DFT results

## Sn2Zn2AsP3 (C2, No. 5)
r2SCAN + SOC results
remark: The undoped crystal's own electrons and holes change the coefficient by 10 μV/K or more up to 10¹⁸ per cm³ at 900 K, and the second set's often at heavier doping and lower temperature too. Those values hang on the gap, and on giving electrons and holes the same relaxation time. r2SCAN usually makes a gap too narrow. HSE06 gives these bands a gap of 1.37 eV
equilibrium electron-hole pair density of the undoped crystal at 600 K: 9.1e+14 cm^-3
equilibrium electron-hole pair density of the undoped crystal at 900 K: 5.9e+16 cm^-3

## Cu2AgPS4 (I-42m, No. 121)
r2SCAN + SOC results
equilibrium electron-hole pair density of the undoped crystal at 900 K: 9.2e+15 cm^-3